Computed values

Calculations on a regular As–As bond with an extra O near the interface of As-terminated In0.5Ga0.5As(001) capped by Al2O3 (top interface Al2O3/In0.5Ga0.5As(001) with As termination, no. 1, 1.2 Å on the In0.5Ga0.5As side) with HISS (remark: one site in one model; shallow levels aren't counted; the passivant doesn't stay bonded at the defect; the defect moves or rebonds away from this site; includes a wider rearrangement of the stack) yield an equilibrium charge state with E_F = E_VBM of In0.5Ga0.5As of 1 e and a thermodynamically stable charge state at E_F = E_CBM in In0.5Ga0.5As of -2 e.